First-principles data

compound  symmetry  functional  result
C14H16CdCl4N2  P21/c  r²SCAN+rVV10  2p-projected electron count per N site in the occupied bands 3.9; VBM-referenced center of mass of the occupied N 2p partial DOS -8.04 eV; 1s-projected electron count per H site in the occupied bands 0.6; VBM-referenced center of mass of the occupied H 1s partial DOS -6.41 eV; 4d-projected electron count per Cd site in the occupied bands 10; VBM-referenced center of mass of the occupied Cd 4d partial DOS -6.98 eV
Cs4Pb3PuBr12  No. 12  r²SCAN+U  5p-projected electron count per Cs site in the occupied bands 6.0; Cs 5p-band center vs. EF (occupied states) -10.55 eV; 6s-projected electron count per Pb site in the occupied bands 1.9; Pb 6s-band center vs. EF (occupied states) -9.64 eV; 6p-projected electron count per Pb site in the occupied bands 1.2; Pb 6p-band center vs. EF (occupied states) -5.88 eV
Rb3LaPu2S6  No. 12  r²SCAN+rVV10  4p-projected electron count per Rb site in the occupied bands 6.0; VBM-referenced center of mass of the occupied Rb 4p partial DOS -11.44 eV; 5d-projected electron count per La site in the occupied bands 1.7; 4f-projected electron count per La site in the occupied bands 0.2; VBM-referenced center of mass of the occupied La 4f partial DOS -2.19 eV; 6d-projected electron count per Pu site in the occupied bands 2.0
RbCr(CO3)2  R-3  r²SCAN+U  4p-projected electron count per Rb site in the occupied bands 6.0; VBM-referenced center of mass of the occupied Rb 4p partial DOS -8.98 eV; 3d-projected electron count per Cr site in the occupied bands 4.1; VBM-referenced center of mass of the occupied Cr 3d partial DOS -2.03 eV; 2p-projected electron count per C site in the occupied bands 1.4; VBM-referenced center of mass of the occupied C 2p partial DOS -6.44 eV
Rb2(AsF6)Br  No. 12  r²SCAN  4p-projected electron count per Br site in the occupied bands 5.8; VBM-referenced center of mass of the occupied Br 4p partial DOS -0.18 eV; 2p-projected electron count per F site in the occupied bands 5.6; VBM-referenced center of mass of the occupied F 2p partial DOS -5.00 eV
Mg3Rh4In  No. 166  r²SCAN  4d-projected electron count per Rh site in the occupied bands 8.7; Rh 4d-band center vs. EF (occupied states) -1.82 eV; 5s-projected electron count per In site in the occupied bands 1.2; In 5s-band center vs. EF (occupied states) -6.21 eV; 5p-projected electron count per In site in the occupied bands 2.3; In 5p-band center vs. EF (occupied states) -3.24 eV
Pr2Ni2Sn  Immm  r²SCAN  5d-projected electron count per Pr site in the occupied bands 2.3; Pr 5d-band center vs. EF (occupied states) -2.16 eV; 3d-projected electron count per Ni site in the occupied bands 8.9; Ni 3d-band center vs. EF (occupied states) -1.73 eV; 5s-projected electron count per Sn site in the occupied bands 1.4; Sn 5s-band center vs. EF (occupied states) -7.82 eV
Hf3NbPd2  No. 123  r²SCAN  5d-projected electron count per Hf site in the occupied bands 2.9; Hf 5d-band center vs. EF (occupied states) -2.21 eV; 4d-projected electron count per Nb site in the occupied bands 4.4; Nb 4d-band center vs. EF (occupied states) -1.48 eV; 4d-projected electron count per Pd site in the occupied bands 9.2; Pd 4d-band center vs. EF (occupied states) -4.05 eV
TiZnSn  No. 38  r²SCAN  3d-projected electron count per Ti site in the occupied bands 3.2; Ti 3d-band center vs. EF (occupied states) -1.64 eV; 3d-projected electron count per Zn site in the occupied bands 9.9; Zn 3d-band center vs. EF (occupied states) -7.77 eV; 5s-projected electron count per Sn site in the occupied bands 1.5; Sn 5s-band center vs. EF (occupied states) -8.20 eV
YPt3Si  No. 107  r²SCAN  4d-projected electron count per Y site in the occupied bands 2.0; Y 4d-band center vs. EF (occupied states) -3.17 eV; 5d-projected electron count per Pt site in the occupied bands 9.0; Pt 5d-band center vs. EF (occupied states) -3.89 eV; 3p-projected electron count per Si site in the occupied bands 2.8; Si 3p-band center vs. EF (occupied states) -4.82 eV
MnPd8Zn2  No. 71  r²SCAN  3d-projected electron count per Mn site in the occupied bands 5.4; Mn 3d-band center vs. EF (occupied states) -2.92 eV; 4d-projected electron count per Pd site in the occupied bands 9.5; Pd 4d-band center vs. EF (occupied states) -2.45 eV; 3d-projected electron count per Zn site in the occupied bands 10; Zn 3d-band center vs. EF (occupied states) -6.90 eV
Sb2(PO4)3  No. 148  r²SCAN  2p-projected electron count per O site in the occupied bands 4.9; VBM-referenced center of mass of the occupied O 2p partial DOS -5.04 eV
VCrMnGa  No. 216  r²SCAN  4s-projected electron count per Ga site in the occupied bands 1.2; Ga 4s-band center vs. EF (occupied states) -7.82 eV; 4p-projected electron count per Ga site in the occupied bands 2.7; Ga 4p-band center vs. EF (occupied states) -3.65 eV
La3Rh2Pd2Ge4  No. 71  r²SCAN  4d-projected electron count per Pd site in the occupied bands 9.2; Pd 4d-band center vs. EF (occupied states) -3.45 eV; 4s-projected electron count per Ge site in the occupied bands 1.3; Ge 4s-band center vs. EF (occupied states) -8.96 eV; 4p-projected electron count per Ge site in the occupied bands 2.8; Ge 4p-band center vs. EF (occupied states) -2.93 eV
C3H10Mn2N2Se2  No. 36  r²SCAN+rVV10  2p-projected electron count per C site in the occupied bands 2.9; VBM-referenced center of mass of the occupied C 2p partial DOS -6.30 eV; 4p-projected electron count per Se site in the occupied bands 5.1; VBM-referenced center of mass of the occupied Se 4p partial DOS -1.92 eV
C8H16O5Sn  No. 15  r²SCAN+rVV10  5s-projected electron count per Sn site in the occupied bands 1.0; VBM-referenced center of mass of the occupied Sn 5s partial DOS -5.83 eV; 5p-projected electron count per Sn site in the occupied bands 1.3; VBM-referenced center of mass of the occupied Sn 5p partial DOS -4.34 eV; 1s-projected electron count per H site in the occupied bands 0.7; VBM-referenced center of mass of the occupied H 1s partial DOS -4.73 eV
Ba2Ni3Ge2  Pmma  r²SCAN  4p-projected electron count per Ge site in the occupied bands 3.6; Ge 4p-band center vs. EF (occupied states) -2.85 eV
BaSr2Ag2  No. 11  r²SCAN  5p-projected electron count per Ba site in the occupied bands 6.0; Ba 5p-band center vs. EF (occupied states) -14.54 eV; 4d-projected electron count per Ag site in the occupied bands 9.9; Ag 4d-band center vs. EF (occupied states) -5.06 eV
TiCo3Ir2Al2  P-4m2  r²SCAN  3p-projected electron count per Al site in the occupied bands 2.5; Al 3p-band center vs. EF (occupied states) -4.23 eV
Y5Ir3  No. 193  r²SCAN  4d-projected electron count per Y site in the occupied bands 2.0; Y 4d-band center vs. EF (occupied states) -2.44 eV; 5d-projected electron count per Ir site in the occupied bands 8.2; Ir 5d-band center vs. EF (occupied states) -2.61 eV
Li4FeAsO6  No. 5  r²SCAN+U  3d-projected electron count per Fe site in the occupied bands 5.7; VBM-referenced center of mass of the occupied Fe 3d partial DOS -5.64 eV; 4s-projected electron count per As site in the occupied bands 0.7; VBM-referenced center of mass of the occupied As 4s partial DOS -9.31 eV; 4p-projected electron count per As site in the occupied bands 1.2; VBM-referenced center of mass of the occupied As 4p partial DOS -5.54 eV
Pt2AlSn4  No. 166  r²SCAN  5d-projected electron count per Pt site in the occupied bands 9.0; Pt 5d-band center vs. EF (occupied states) -4.21 eV; 3p-projected electron count per Al site in the occupied bands 2.1; Al 3p-band center vs. EF (occupied states) -4.68 eV; 5s-projected electron count per Sn site in the occupied bands 1.4; Sn 5s-band center vs. EF (occupied states) -7.53 eV
C14H20N4S  No. 4  r²SCAN+rVV10  3p-projected electron count per S site in the occupied bands 4.5; VBM-referenced center of mass of the occupied S 3p partial DOS -1.01 eV
CrNi2Si3  No. 26  r²SCAN  3d-projected electron count per Cr site in the occupied bands 5.6; Cr 3d-band center vs. EF (occupied states) -2.22 eV; 3d-projected electron count per Ni site in the occupied bands 8.9; Ni 3d-band center vs. EF (occupied states) -2.79 eV; 3p-projected electron count per Si site in the occupied bands 2.8; Si 3p-band center vs. EF (occupied states) -4.46 eV